Simulation summary

Crystal  Symmetry  Method  Shear modulus [GPa]  Young's modulus [GPa]
Mg<sub>2</sub>Zn<sub>3</sub>SeS<sub>4</sub>  Cmc2<sub>1</sub>, orthorhombic  r2SCAN meta-GGA  27  72
GdAuTe2  P-421m  r2SCAN meta-GGA  21  55
Gd<sub>3</sub>Ni<sub>6</sub>Al<sub>2</sub>  Im-3m, cubic  r2SCAN meta-GGA  54  138
PtAs  P2<sub>1</sub>/c, monoclinic  r2SCAN meta-GGA  55  145
CaTiTeO6  P312  r2SCAN meta-GGA  54  139
Cu<sub>2</sub>CoSiO<sub>5</sub>  C2/c, monoclinic  r2SCAN+U  46  124
PbMnO(BO<sub>3</sub>)  Pnma, orthorhombic  r2SCAN meta-GGA  32  82
Ca<sub>2</sub>Rh<sub>3</sub>In  R-3m, rhombohedral  r2SCAN meta-GGA  44  116
Sc<sub>7</sub>Ir<sub>2</sub>Te<sub>2</sub>  Imm2, orthorhombic  GGA-PBEsol  36  96
Fe(SCN)<sub>2</sub> (iron(II) thiocyanate)  C2/m, monoclinic  r2SCAN meta-GGA  11  27
La2CuGa  Pmmn  r2SCAN meta-GGA  17  45
famatinite Cu<sub>3</sub>SbS<sub>4</sub>  I-42m, tetragonal  r2SCAN meta-GGA  30  80
Al<sub>2</sub>CS  P-3m1, trigonal  r2SCAN meta-GGA  28  70
Ag<sub>3</sub>SnTe<sub>3</sub>  R-3, rhombohedral  r2SCAN+rVV10  8  19
La<sub>2</sub>IrCu  P2<sub>1</sub>/m, monoclinic  r2SCAN meta-GGA  16  45
HfZr<sub>3</sub>O<sub>8</sub>  P1, triclinic  r2SCAN+rVV10  112  287